Computed values

formula	functional	average on-site IFC (Ca) [N/m]	average on-site IFC (Si) [N/m]
6R-CaSi2	DFT-r2SCAN	75	153